Relaxed structures from a DFT study of these cases, among others:
- the reaction HCl(g) → HCl(surface, split or whole) on initially bare rutile GeO2(110), after adsorbing 0.9 HCl per nm²
- the reaction HCl(g) → HCl(surface, split or whole) on initially bare rutile GeO2(110), after adsorbing 1.9 HCl per nm²
- the removal of one surface atom as H2O(g) on initially bare rutile GeO2(110), after adsorbing 1.9 HCl per nm²
- the reaction HCl(g) → HCl(surface, split or whole) on initially bare rutile GeO2(110), after adsorbing 2.8 HCl per nm²
- the removal of one surface atom as H2O(g) on initially bare rutile GeO2(110), after adsorbing 2.8 HCl per nm²
- the reaction HCl(g) → HCl(surface, split or whole) on initially bare rutile GeO2(110), after adsorbing 3.7 HCl per nm²
- the removal of one surface atom as GeCl4(g) on initially bare rutile GeO2(110), after adsorbing 3.7 HCl per nm²
- the removal of one surface atom as H2O(g) on initially bare rutile GeO2(110), after adsorbing 3.7 HCl per nm²

They can include metastable forms and reference structures, such as a clean host or a free molecule. Learned potentials proposed many of the starting structures, and made any amorphous part.

The surface at one coverage (ClGe48HO96), relaxed in r2SCAN+rVV10 with the first 72 atoms held:
146
Lattice="10.6193 0 0 3.3333 10.0826 0 0 0 31" pbc="T T F"
O 6.471 0.84 2
O 8.796 2.521 2
O 11.121 4.201 2
O 2.828 5.881 2
O 5.153 7.562 2
O 7.478 9.242 2
Ge 5.308 0 3.067
Ge 7.633 1.681 3.067
Ge 9.959 3.361 3.067
Ge 12.284 5.041 3.067
Ge 3.99 6.722 3.067
Ge 6.316 8.402 3.067
O 8.778 0.096 3.162
O 4.163 1.584 3.163
O 11.103 1.776 3.162
O 6.489 3.264 3.163
O 2.809 3.457 3.162
O 8.814 4.944 3.163
O 5.135 5.137 3.162
O 11.139 6.625 3.163
O 7.46 6.818 3.162
O 2.846 8.305 3.163
O 9.786 8.498 3.162
O 5.171 9.986 3.163
Ge 10.618 0 3.459
Ge 2.324 1.68 3.459
Ge 4.649 3.361 3.459
Ge 6.975 5.041 3.459
Ge 9.3 6.722 3.459
Ge 11.626 8.402 3.459
O 6.47 0.84 4.44
O 8.796 2.52 4.44
O 11.121 4.2 4.44
O 2.827 5.881 4.44
O 5.153 7.561 4.44
O 7.478 9.242 4.44
O 10.617 0 5.256
O 2.323 1.68 5.256
O 4.649 3.361 5.256
O 6.974 5.041 5.256
O 9.299 6.722 5.256
O 11.625 8.402 5.256
Ge 6.47 0.84 6.282
Ge 8.795 2.52 6.282
Ge 11.121 4.2 6.282
Ge 2.827 5.881 6.282
Ge 5.152 7.561 6.282
Ge 7.478 9.242 6.282
O 8.347 0.692 6.391
O 4.593 0.988 6.39
O 10.672 2.372 6.391
O 6.918 2.668 6.39
O 2.378 4.053 6.391
O 9.244 4.349 6.39
O 4.704 5.733 6.391
O 11.569 6.029 6.39
O 7.029 7.413 6.391
O 3.275 7.71 6.39
O 9.355 9.094 6.391
O 5.601 9.39 6.39
Ge 1.161 0.84 6.512
Ge 3.486 2.52 6.512
Ge 5.811 4.201 6.512
Ge 8.137 5.881 6.512
Ge 10.462 7.562 6.512
Ge 12.788 9.242 6.512
O 10.617 -0.001 7.677
O 2.323 1.68 7.677
O 4.649 3.36 7.677
O 6.974 5.041 7.677
O 9.3 6.721 7.677
O 11.625 8.402 7.677
O 6.468 0.843 8.245
O 8.795 2.52 8.249
O 11.119 4.203 8.245
O 2.851 5.889 8.255
O 5.155 7.558 8.273
O 7.463 9.221 8.255
Ge 7.634 1.674 9.412
Ge 9.963 3.357 9.412
Ge 1.674 5.047 9.393
Ge 8.631 10.075 9.393
O 8.738 0.149 9.534
O 4.197 1.53 9.518
O 11.065 1.831 9.534
O 6.531 3.213 9.538
O 2.771 3.505 9.526
O 8.848 4.887 9.538
O 11.178 6.575 9.518
Ge 4.011 6.741 9.476
O 2.875 8.261 9.545
Ge 6.29 8.387 9.476
O 9.751 8.549 9.526
O 5.203 9.943 9.545
Ge 2.322 1.679 9.644
Ge 4.646 3.354 9.612
Ge 6.976 5.038 9.632
O 5.111 5.178 9.561
Ge 9.307 6.722 9.612
O 7.428 6.853 9.561
Ge 11.625 8.402 9.644
Ge 3.332 10.081 9.649
O 6.468 0.844 10.665
O 8.796 2.52 10.669
O 11.117 4.204 10.665
O 2.807 5.868 10.655
O 5.15 7.565 10.747
O 7.497 9.257 10.655
O 10.603 0.019 11.49
O 2.319 1.694 11.49
O 4.645 3.314 11.452
O 6.998 5.007 11.521
O 9.345 6.71 11.452
O 11.613 8.41 11.49
Ge 2.825 5.867 12.444
Ge 7.492 9.24 12.444
Ge 6.471 0.845 12.46
Ge 8.798 2.517 12.46
Ge 11.115 4.201 12.46
O 4.657 5.718 12.646
O 7.058 7.453 12.646
Ge 5.744 4.165 12.735
Ge 8.192 5.934 12.735
O 3.272 7.625 12.707
O 5.683 9.367 12.707
O 8.301 0.756 12.78
O 4.64 0.939 12.765
O 10.626 2.436 12.78
O 6.954 2.645 12.766
O 2.335 4.095 12.755
O 9.255 4.308 12.766
O 11.601 5.97 12.766
Ge 5.154 7.559 12.754
O 9.328 9.148 12.755
Ge 1.176 0.818 12.854
Ge 3.465 2.502 12.869
Ge 10.486 7.575 12.869
Ge 12.803 9.22 12.854
O 2.31 1.677 13.94
O 4.655 3.361 13.901
O 6.966 5.051 13.932
O 9.296 6.715 13.901
O 11.631 8.413 13.94
O 3.349 10.057 13.917
H 6.528 5.658 14.569
Cl 5.251 7.424 14.98

The surface at one coverage (Cl2Ge48H2O96), relaxed in r2SCAN+rVV10 with the first 72 atoms held:
148
Lattice="10.6193 0 0 3.3333 10.0826 0 0 0 31" pbc="T T F"
O 6.471 0.84 2
O 8.796 2.521 2
O 11.121 4.201 2
O 2.828 5.881 2
O 5.153 7.562 2
O 7.478 9.242 2
Ge 5.308 0 3.067
Ge 7.633 1.681 3.067
Ge 9.959 3.361 3.067
Ge 12.284 5.041 3.067
Ge 3.99 6.722 3.067
Ge 6.316 8.402 3.067
O 8.778 0.096 3.162
O 4.163 1.584 3.163
O 11.103 1.776 3.162
O 6.489 3.264 3.163
O 2.809 3.457 3.162
O 8.814 4.944 3.163
O 5.135 5.137 3.162
O 11.139 6.625 3.163
O 7.46 6.818 3.162
O 2.846 8.305 3.163
O 9.786 8.498 3.162
O 5.171 9.986 3.163
Ge 10.618 0 3.459
Ge 2.324 1.68 3.459
Ge 4.649 3.361 3.459
Ge 6.975 5.041 3.459
Ge 9.3 6.722 3.459
Ge 11.626 8.402 3.459
O 6.47 0.84 4.44
O 8.796 2.52 4.44
O 11.121 4.2 4.44
O 2.827 5.881 4.44
O 5.153 7.561 4.44
O 7.478 9.242 4.44
O 10.617 0 5.256
O 2.323 1.68 5.256
O 4.649 3.361 5.256
O 6.974 5.041 5.256
O 9.299 6.722 5.256
O 11.625 8.402 5.256
Ge 6.47 0.84 6.282
Ge 8.795 2.52 6.282
Ge 11.121 4.2 6.282
Ge 2.827 5.881 6.282
Ge 5.152 7.561 6.282
Ge 7.478 9.242 6.282
O 8.347 0.692 6.391
O 4.593 0.988 6.39
O 10.672 2.372 6.391
O 6.918 2.668 6.39
O 2.378 4.053 6.391
O 9.244 4.349 6.39
O 4.704 5.733 6.391
O 11.569 6.029 6.39
O 7.029 7.413 6.391
O 3.275 7.71 6.39
O 9.355 9.094 6.391
O 5.601 9.39 6.39
Ge 1.161 0.84 6.512
Ge 3.486 2.52 6.512
Ge 5.811 4.201 6.512
Ge 8.137 5.881 6.512
Ge 10.462 7.562 6.512
Ge 12.788 9.242 6.512
O 10.617 -0.001 7.677
O 2.323 1.68 7.677
O 4.649 3.36 7.677
O 6.974 5.041 7.677
O 9.3 6.721 7.677
O 11.625 8.402 7.677
O 6.486 0.859 8.25
O 11.097 4.191 8.25
O 2.843 5.9 8.25
O 7.455 9.233 8.25
O 8.792 2.525 8.273
O 5.149 7.566 8.273
Ge 5.306 0.001 9.373
Ge 12.282 5.042 9.373
O 8.747 0.144 9.548
O 4.197 1.536 9.516
Ge 7.652 1.699 9.475
O 11.066 1.821 9.548
Ge 9.934 3.348 9.475
O 2.772 3.509 9.499
O 5.104 5.186 9.548
O 11.173 6.577 9.516
Ge 4.009 6.74 9.475
O 7.423 6.862 9.548
Ge 6.291 8.389 9.475
O 9.748 8.55 9.499
Ge 10.613 0.005 9.636
Ge 2.325 1.687 9.61
O 6.521 3.227 9.562
Ge 4.641 3.361 9.61
O 8.838 4.902 9.562
Ge 6.97 5.046 9.636
Ge 9.301 6.728 9.61
O 2.877 8.268 9.562
Ge 11.617 8.402 9.61
O 5.196 9.943 9.562
O 6.454 0.82 10.649
O 11.144 4.209 10.649
O 2.811 5.862 10.649
O 7.501 9.251 10.649
O 8.798 2.517 10.748
O 5.155 7.558 10.748
O 10.6 0.023 11.526
O 2.341 1.72 11.454
O 4.605 3.356 11.454
O 6.957 5.064 11.526
O 9.317 6.762 11.454
O 11.581 8.398 11.454
Ge 6.463 0.84 12.436
Ge 11.123 4.208 12.436
Ge 2.82 5.882 12.436
Ge 7.48 9.249 12.436
O 8.289 0.705 12.707
Ge 1.216 0.893 12.729
O 4.625 0.944 12.745
O 10.677 2.431 12.707
Ge 8.787 2.532 12.741
O 6.893 2.622 12.651
Ge 5.744 4.165 12.729
O 9.296 4.359 12.651
O 4.646 5.747 12.707
Ge 8.192 5.934 12.729
O 11.601 5.985 12.745
O 7.035 7.472 12.707
Ge 5.144 7.573 12.74
O 3.25 7.664 12.651
Ge 12.72 9.206 12.729
O 5.653 9.4 12.651
O 2.338 4.109 12.768
O 9.314 9.15 12.768
Ge 3.483 2.525 12.873
Ge 10.459 7.566 12.873
O 10.608 0.012 13.918
O 2.311 1.667 13.912
O 4.665 3.368 13.912
O 6.965 5.054 13.918
O 9.287 6.708 13.912
O 11.641 8.409 13.912
H 7.378 4.482 14.597
H 3.735 9.522 14.597
Cl 8.707 2.643 14.975
Cl 5.063 7.684 14.975

The surface at one coverage (Cl3Ge48H3O96), relaxed in r2SCAN+rVV10 with the first 72 atoms held:
150
Lattice="10.6193 0 0 3.3333 10.0826 0 0 0 31" pbc="T T F"
O 6.471 0.84 2
O 8.796 2.521 2
O 11.121 4.201 2
O 2.828 5.881 2
O 5.153 7.562 2
O 7.478 9.242 2
Ge 5.308 0 3.067
Ge 7.633 1.681 3.067
Ge 9.959 3.361 3.067
Ge 12.284 5.041 3.067
Ge 3.99 6.722 3.067
Ge 6.316 8.402 3.067
O 8.778 0.096 3.162
O 4.163 1.584 3.163
O 11.103 1.776 3.162
O 6.489 3.264 3.163
O 2.809 3.457 3.162
O 8.814 4.944 3.163
O 5.135 5.137 3.162
O 11.139 6.625 3.163
O 7.46 6.818 3.162
O 2.846 8.305 3.163
O 9.786 8.498 3.162
O 5.171 9.986 3.163
Ge 10.618 0 3.459
Ge 2.324 1.68 3.459
Ge 4.649 3.361 3.459
Ge 6.975 5.041 3.459
Ge 9.3 6.722 3.459
Ge 11.626 8.402 3.459
O 6.47 0.84 4.44
O 8.796 2.52 4.44
O 11.121 4.2 4.44
O 2.827 5.881 4.44
O 5.153 7.561 4.44
O 7.478 9.242 4.44
O 10.617 0 5.256
O 2.323 1.68 5.256
O 4.649 3.361 5.256
O 6.974 5.041 5.256
O 9.299 6.722 5.256
O 11.625 8.402 5.256
Ge 6.47 0.84 6.282
Ge 8.795 2.52 6.282
Ge 11.121 4.2 6.282
Ge 2.827 5.881 6.282
Ge 5.152 7.561 6.282
Ge 7.478 9.242 6.282
O 8.347 0.692 6.391
O 4.593 0.988 6.39
O 10.672 2.372 6.391
O 6.918 2.668 6.39
O 2.378 4.053 6.391
O 9.244 4.349 6.39
O 4.704 5.733 6.391
O 11.569 6.029 6.39
O 7.029 7.413 6.391
O 3.275 7.71 6.39
O 9.355 9.094 6.391
O 5.601 9.39 6.39
Ge 1.161 0.84 6.512
Ge 3.486 2.52 6.512
Ge 5.811 4.201 6.512
Ge 8.137 5.881 6.512
Ge 10.462 7.562 6.512
Ge 12.788 9.242 6.512
O 10.617 -0.001 7.677
O 2.323 1.68 7.677
O 4.649 3.36 7.677
O 6.974 5.041 7.677
O 9.3 6.721 7.677
O 11.625 8.402 7.677
O 6.461 0.853 8.262
O 8.795 2.521 8.262
O 11.111 4.214 8.262
O 2.826 5.882 8.262
O 5.143 7.575 8.262
O 7.477 9.243 8.262
O 8.738 0.139 9.53
Ge 7.647 1.695 9.455
O 11.075 1.827 9.53
Ge 9.939 3.352 9.456
O 2.769 3.499 9.53
Ge 1.678 5.056 9.455
O 5.106 5.188 9.53
Ge 3.971 6.713 9.456
O 7.42 6.86 9.53
Ge 6.329 8.417 9.455
O 9.757 8.549 9.53
Ge 8.622 10.074 9.456
Ge 10.611 0.008 9.588
O 4.185 1.541 9.552
Ge 2.32 1.684 9.623
O 6.521 3.23 9.552
Ge 4.642 3.369 9.588
O 8.836 4.902 9.552
Ge 6.971 5.045 9.623
O 11.172 6.591 9.552
Ge 9.293 6.73 9.588
O 2.867 8.263 9.552
Ge 11.622 8.406 9.623
O 5.204 9.951 9.552
O 6.471 0.838 10.644
O 11.122 4.199 10.645
O 5.154 7.559 10.644
O 8.802 2.511 10.739
O 2.834 5.871 10.739
O 7.485 9.232 10.739
O 10.587 0.041 11.428
O 4.619 3.402 11.428
O 9.269 6.763 11.428
O 2.311 1.697 11.52
O 6.962 5.058 11.52
O 11.613 8.419 11.52
Ge 6.454 0.862 12.419
Ge 11.105 4.223 12.419
Ge 5.136 7.584 12.419
O 8.27 0.699 12.723
Ge 1.11 0.83 12.736
O 4.629 1 12.655
O 10.689 2.448 12.723
Ge 8.793 2.523 12.743
Ge 3.511 2.565 12.736
O 6.896 2.638 12.655
O 2.301 4.06 12.723
Ge 5.761 4.191 12.736
O 9.28 4.361 12.655
O 4.721 5.809 12.723
Ge 2.825 5.884 12.743
Ge 8.162 5.926 12.736
O 11.547 5.999 12.655
O 6.952 7.421 12.723
Ge 10.412 7.551 12.736
O 3.312 7.721 12.655
Ge 7.476 9.245 12.743
O 9.372 9.169 12.723
Ge 12.813 9.286 12.736
O 5.579 9.36 12.655
O 10.591 0.035 13.868
O 4.623 3.396 13.868
O 9.274 6.757 13.868
O 2.33 1.67 13.95
O 6.981 5.031 13.95
O 11.632 8.392 13.95
H 2.783 1.044 14.561
H 7.434 4.404 14.561
H 12.085 7.765 14.561
Cl 8.701 2.651 14.98
Cl 2.732 6.012 14.98
Cl 7.383 9.373 14.98

The surface at one coverage (Cl4Ge48H4O96), relaxed in r2SCAN+rVV10 with the first 72 atoms held:
152
Lattice="10.6193 0 0 3.3333 10.0826 0 0 0 31" pbc="T T F"
O 6.471 0.84 2
O 8.796 2.521 2
O 11.121 4.201 2
O 2.828 5.881 2
O 5.153 7.562 2
O 7.478 9.242 2
Ge 5.308 0 3.067
Ge 7.633 1.681 3.067
Ge 9.959 3.361 3.067
Ge 12.284 5.041 3.067
Ge 3.99 6.722 3.067
Ge 6.316 8.402 3.067
O 8.778 0.096 3.162
O 4.163 1.584 3.163
O 11.103 1.776 3.162
O 6.489 3.264 3.163
O 2.809 3.457 3.162
O 8.814 4.944 3.163
O 5.135 5.137 3.162
O 11.139 6.625 3.163
O 7.46 6.818 3.162
O 2.846 8.305 3.163
O 9.786 8.498 3.162
O 5.171 9.986 3.163
Ge 10.618 0 3.459
Ge 2.324 1.68 3.459
Ge 4.649 3.361 3.459
Ge 6.975 5.041 3.459
Ge 9.3 6.722 3.459
Ge 11.626 8.402 3.459
O 6.47 0.84 4.44
O 8.796 2.52 4.44
O 11.121 4.2 4.44
O 2.827 5.881 4.44
O 5.153 7.561 4.44
O 7.478 9.242 4.44
O 10.617 0 5.256
O 2.323 1.68 5.256
O 4.649 3.361 5.256
O 6.974 5.041 5.256
O 9.299 6.722 5.256
O 11.625 8.402 5.256
Ge 6.47 0.84 6.282
Ge 8.795 2.52 6.282
Ge 11.121 4.2 6.282
Ge 2.827 5.881 6.282
Ge 5.152 7.561 6.282
Ge 7.478 9.242 6.282
O 8.347 0.692 6.391
O 4.593 0.988 6.39
O 10.672 2.372 6.391
O 6.918 2.668 6.39
O 2.378 4.053 6.391
O 9.244 4.349 6.39
O 4.704 5.733 6.391
O 11.569 6.029 6.39
O 7.029 7.413 6.391
O 3.275 7.71 6.39
O 9.355 9.094 6.391
O 5.601 9.39 6.39
Ge 1.161 0.84 6.512
Ge 3.486 2.52 6.512
Ge 5.811 4.201 6.512
Ge 8.137 5.881 6.512
Ge 10.462 7.562 6.512
Ge 12.788 9.242 6.512
O 10.617 -0.001 7.677
O 2.323 1.68 7.677
O 4.649 3.36 7.677
O 6.974 5.041 7.677
O 9.3 6.721 7.677
O 11.625 8.402 7.677
O 6.47 0.84 8.245
O 2.827 5.881 8.245
O 8.817 2.535 8.28
O 11.099 4.186 8.28
O 5.174 7.577 8.28
O 7.456 9.227 8.28
Ge 7.653 1.698 9.434
Ge 12.262 5.023 9.434
Ge 4.01 6.739 9.434
Ge 8.619 10.064 9.434
O 8.75 0.144 9.526
O 4.189 1.536 9.527
O 6.524 3.227 9.526
Ge 9.958 3.361 9.543
O 2.772 3.494 9.526
O 5.107 5.185 9.526
O 11.166 6.577 9.527
O 2.881 8.268 9.526
Ge 6.315 8.402 9.543
O 9.749 8.535 9.526
Ge 10.612 0 9.605
Ge 2.328 1.68 9.605
O 11.078 1.813 9.576
Ge 4.648 3.361 9.575
O 8.838 4.908 9.576
Ge 6.969 5.041 9.605
Ge 9.304 6.721 9.605
O 7.435 6.855 9.576
Ge 11.625 8.402 9.575
O 5.195 9.949 9.576
O 6.47 0.84 10.618
O 2.827 5.881 10.618
O 8.785 2.513 10.745
O 11.131 4.208 10.745
O 5.142 7.554 10.745
O 7.488 9.249 10.745
O 4.648 3.361 11.41
O 11.624 8.402 11.41
O 2.354 1.691 11.496
O 6.942 5.03 11.496
O 9.33 6.733 11.496
O 13.919 10.072 11.496
Ge 6.47 0.84 12.396
Ge 2.827 5.881 12.396
O 6.888 2.623 12.608
O 2.408 4.099 12.608
O 3.245 7.664 12.608
O 9.385 9.14 12.608
O 8.296 0.694 12.667
Ge 1.16 0.84 12.651
O 4.643 0.987 12.667
O 10.656 2.363 12.676
Ge 8.776 2.518 12.709
Ge 3.548 2.558 12.725
Ge 5.749 4.164 12.724
Ge 11.139 4.204 12.709
O 9.26 4.359 12.676
O 4.653 5.735 12.667
Ge 8.136 5.881 12.651
O 11.62 6.028 12.667
O 7.013 7.405 12.676
Ge 5.133 7.559 12.709
Ge 10.524 7.599 12.725
Ge 7.496 9.245 12.709
Ge 12.725 9.205 12.724
O 5.617 9.4 12.676
O 2.321 1.686 13.922
O 4.648 3.361 13.88
O 6.976 5.035 13.922
O 9.297 6.728 13.922
O 11.625 8.402 13.88
O 3.333 10.077 13.922
H 1.877 2.33 14.525
H 7.42 4.391 14.525
H 8.854 7.371 14.525
H 3.777 9.433 14.525
Cl 8.536 2.542 14.951
Cl 11.379 4.181 14.951
Cl 4.893 7.583 14.951
Cl 7.736 9.222 14.951

The surface at one coverage (Cl6Ge48H6O96), relaxed in r2SCAN+rVV10 with the first 72 atoms held:
156
Lattice="10.6193 0 0 3.3333 10.0826 0 0 0 31" pbc="T T F"
O 6.471 0.84 2
O 8.796 2.521 2
O 11.121 4.201 2
O 2.828 5.881 2
O 5.153 7.562 2
O 7.478 9.242 2
Ge 5.308 0 3.067
Ge 7.633 1.681 3.067
Ge 9.959 3.361 3.067
Ge 12.284 5.041 3.067
Ge 3.99 6.722 3.067
Ge 6.316 8.402 3.067
O 8.778 0.096 3.162
O 4.163 1.584 3.163
O 11.103 1.776 3.162
O 6.489 3.264 3.163
O 2.809 3.457 3.162
O 8.814 4.944 3.163
O 5.135 5.137 3.162
O 11.139 6.625 3.163
O 7.46 6.818 3.162
O 2.846 8.305 3.163
O 9.786 8.498 3.162
O 5.171 9.986 3.163
Ge 10.618 0 3.459
Ge 2.324 1.68 3.459
Ge 4.649 3.361 3.459
Ge 6.975 5.041 3.459
Ge 9.3 6.722 3.459
Ge 11.626 8.402 3.459
O 6.47 0.84 4.44
O 8.796 2.52 4.44
O 11.121 4.2 4.44
O 2.827 5.881 4.44
O 5.153 7.561 4.44
O 7.478 9.242 4.44
O 10.617 0 5.256
O 2.323 1.68 5.256
O 4.649 3.361 5.256
O 6.974 5.041 5.256
O 9.299 6.722 5.256
O 11.625 8.402 5.256
Ge 6.47 0.84 6.282
Ge 8.795 2.52 6.282
Ge 11.121 4.2 6.282
Ge 2.827 5.881 6.282
Ge 5.152 7.561 6.282
Ge 7.478 9.242 6.282
O 8.347 0.692 6.391
O 4.593 0.988 6.39
O 10.672 2.372 6.391
O 6.918 2.668 6.39
O 2.378 4.053 6.391
O 9.244 4.349 6.39
O 4.704 5.733 6.391
O 11.569 6.029 6.39
O 7.029 7.413 6.391
O 3.275 7.71 6.39
O 9.355 9.094 6.391
O 5.601 9.39 6.39
Ge 1.161 0.84 6.512
Ge 3.486 2.52 6.512
Ge 5.811 4.201 6.512
Ge 8.137 5.881 6.512
Ge 10.462 7.562 6.512
Ge 12.788 9.242 6.512
O 10.617 -0.001 7.677
O 2.323 1.68 7.677
O 4.649 3.36 7.677
O 6.974 5.041 7.677
O 9.3 6.721 7.677
O 11.625 8.402 7.677
O 2.827 5.88 8.238
O 6.466 0.846 8.293
O 8.792 2.529 8.299
O 11.102 4.184 8.269
O 5.173 7.574 8.268
O 7.472 9.248 8.298
Ge 12.255 5.028 9.428
Ge 4.012 6.737 9.424
Ge 5.306 0.002 9.512
O 8.752 0.139 9.532
Ge 7.633 1.68 9.512
Ge 9.952 3.356 9.527
O 2.777 3.498 9.53
O 5.109 5.179 9.529
O 11.165 6.583 9.525
O 2.878 8.262 9.525
Ge 6.321 8.408 9.523
O 9.751 8.538 9.537
O 4.184 1.548 9.55
Ge 2.318 1.681 9.578
O 11.072 1.81 9.554
O 6.516 3.232 9.555
Ge 4.649 3.359 9.569
O 8.845 4.914 9.564
Ge 6.978 5.043 9.579
Ge 9.302 6.729 9.597
O 7.435 6.858 9.554
Ge 11.62 8.408 9.576
O 5.192 9.947 9.562
Ge 13.943 10.078 9.594
O 2.832 5.875 10.604
O 6.468 0.843 10.744
O 11.138 4.21 10.73
O 5.142 7.542 10.727
O 8.8 2.526 10.752
O 7.472 9.239 10.752
O 4.646 3.361 11.444
O 11.614 8.418 11.418
O 2.308 1.696 11.458
O 6.977 5.058 11.463
O 9.316 6.752 11.488
O 13.915 10.061 11.479
Ge 2.823 5.884 12.377
O 8.33 0.712 12.627
Ge 1.137 0.832 12.633
O 4.569 1.002 12.586
O 10.714 2.401 12.621
Ge 3.49 2.516 12.639
O 6.936 2.705 12.625
Ge 5.819 4.19 12.63
O 4.651 5.683 12.585
O 11.628 6.049 12.568
O 3.252 7.656 12.64
O 5.544 9.364 12.616
Ge 6.464 0.849 12.689
Ge 8.812 2.527 12.694
O 2.431 4.087 12.658
Ge 11.144 4.228 12.709
O 9.252 4.366 12.667
Ge 8.153 5.896 12.652
O 7.017 7.408 12.663
Ge 5.128 7.537 12.688
Ge 10.492 7.626 12.704
O 9.318 9.112 12.675
Ge 7.451 9.248 12.692
Ge 12.724 9.224 12.708
O 10.614 0.003 13.915
O 2.317 1.673 13.897
O 4.662 3.353 13.905
O 6.954 5.054 13.906
O 9.3 6.736 13.916
O 11.617 8.411 13.867
H 10.15 0.658 14.501
H 2.783 1.002 14.467
H 5.162 2.683 14.455
H 6.46 5.697 14.478
H 9.751 6.168 14.583
Cl 6.331 1.051 14.922
Cl 9.032 2.413 14.932
Cl 11.319 4.537 14.928
Cl 4.977 7.194 14.928
Cl 7.228 9.35 14.925
H 11.224 8.212 15.62
Cl 10.756 7.808 16.767

The surface at one coverage (Cl9Ge48H9O96), relaxed in r2SCAN+rVV10 with the first 72 atoms held:
162
Lattice="10.6193 0 0 3.3333 10.0826 0 0 0 31" pbc="T T F"
O 6.471 0.84 2
O 8.796 2.521 2
O 11.121 4.201 2
O 2.828 5.881 2
O 5.153 7.562 2
O 7.478 9.242 2
Ge 5.308 0 3.067
Ge 7.633 1.681 3.067
Ge 9.959 3.361 3.067
Ge 12.284 5.041 3.067
Ge 3.99 6.722 3.067
Ge 6.316 8.402 3.067
O 8.778 0.096 3.162
O 4.163 1.584 3.163
O 11.103 1.776 3.162
O 6.489 3.264 3.163
O 2.809 3.457 3.162
O 8.814 4.944 3.163
O 5.135 5.137 3.162
O 11.139 6.625 3.163
O 7.46 6.818 3.162
O 2.846 8.305 3.163
O 9.786 8.498 3.162
O 5.171 9.986 3.163
Ge 10.618 0 3.459
Ge 2.324 1.68 3.459
Ge 4.649 3.361 3.459
Ge 6.975 5.041 3.459
Ge 9.3 6.722 3.459
Ge 11.626 8.402 3.459
O 6.47 0.84 4.44
O 8.796 2.52 4.44
O 11.121 4.2 4.44
O 2.827 5.881 4.44
O 5.153 7.561 4.44
O 7.478 9.242 4.44
O 10.617 0 5.256
O 2.323 1.68 5.256
O 4.649 3.361 5.256
O 6.974 5.041 5.256
O 9.299 6.722 5.256
O 11.625 8.402 5.256
Ge 6.47 0.84 6.282
Ge 8.795 2.52 6.282
Ge 11.121 4.2 6.282
Ge 2.827 5.881 6.282
Ge 5.152 7.561 6.282
Ge 7.478 9.242 6.282
O 8.347 0.692 6.391
O 4.593 0.988 6.39
O 10.672 2.372 6.391
O 6.918 2.668 6.39
O 2.378 4.053 6.391
O 9.244 4.349 6.39
O 4.704 5.733 6.391
O 11.569 6.029 6.39
O 7.029 7.413 6.391
O 3.275 7.71 6.39
O 9.355 9.094 6.391
O 5.601 9.39 6.39
Ge 1.161 0.84 6.512
Ge 3.486 2.52 6.512
Ge 5.811 4.201 6.512
Ge 8.137 5.881 6.512
Ge 10.462 7.562 6.512
Ge 12.788 9.242 6.512
O 10.617 -0.001 7.677
O 2.323 1.68 7.677
O 4.649 3.36 7.677
O 6.974 5.041 7.677
O 9.3 6.721 7.677
O 11.625 8.402 7.677
O 11.124 4.198 8.237
O 6.471 0.837 8.298
O 8.778 2.502 8.27
O 2.851 5.893 8.27
O 5.154 7.559 8.298
O 7.479 9.238 8.296
Ge 9.936 3.342 9.424
Ge 1.69 5.058 9.425
O 4.192 1.548 9.541
Ge 7.623 1.67 9.529
O 11.073 1.815 9.536
O 2.782 3.497 9.536
O 8.844 4.902 9.528
O 11.169 6.584 9.529
Ge 4.003 6.727 9.534
Ge 6.314 8.399 9.521
O 5.194 9.948 9.542
Ge 8.64 10.08 9.517
O 8.751 0.13 9.559
Ge 2.327 1.674 9.566
O 6.521 3.227 9.551
Ge 4.654 3.357 9.578
Ge 6.978 5.041 9.587
O 5.112 5.171 9.56
Ge 9.299 6.723 9.578
O 7.436 6.851 9.556
O 2.869 8.264 9.552
Ge 11.623 8.398 9.588
O 9.761 8.533 9.555
Ge 3.332 10.076 9.579
O 11.113 4.212 10.6
O 8.81 2.537 10.727
O 2.805 5.872 10.728
O 7.476 9.246 10.746
O 6.473 0.84 10.753
O 5.152 7.558 10.755
O 2.341 1.656 11.438
O 4.662 3.346 11.456
O 7.004 5.034 11.475
O 9.305 6.714 11.458
O 11.62 8.376 11.476
O 3.336 10.068 11.458
Ge 11.129 4.19 12.371
O 8.38 0.697 12.611
Ge 1.182 0.818 12.627
O 4.609 1.006 12.62
O 10.739 2.398 12.566
Ge 3.496 2.496 12.627
O 2.332 3.997 12.569
Ge 5.821 4.198 12.647
O 4.687 5.7 12.602
O 7.031 7.417 12.631
O 3.252 7.687 12.645
O 9.352 9.097 12.637
O 5.579 9.381 12.614
Ge 6.489 0.842 12.719
Ge 8.825 2.527 12.687
O 6.948 2.681 12.652
O 9.313 4.361 12.657
Ge 2.812 5.856 12.698
Ge 8.141 5.907 12.674
O 11.535 5.967 12.651
Ge 5.145 7.541 12.741
Ge 10.438 7.565 12.674
Ge 7.476 9.242 12.694
Ge 12.792 9.227 12.652
O 10.621 0.023 13.9
O 2.322 1.678 13.894
O 4.637 3.355 13.888
O 6.996 5.017 13.858
O 9.271 6.761 13.885
O 11.639 8.374 13.86
H 10.169 0.699 14.472
H 2.79 1.045 14.501
H 4.162 3.943 14.527
H 9.57 6.34 14.811
Cl 6.623 0.874 14.933
Cl 9.214 2.557 14.915
H 6.922 5.055 14.863
Cl 2.651 5.514 14.912
Cl 5.069 7.445 14.922
H 11.637 8.428 14.868
Cl 7.36 9.4 14.917
H 4.95 1.836 16.229
Cl 10.013 5.703 16.393
Cl 3.961 2.414 16.837
Cl 6.868 4.89 16.815
H 8.169 5.247 16.779
H 11.007 7.288 16.771
Cl 11.743 8.427 16.816
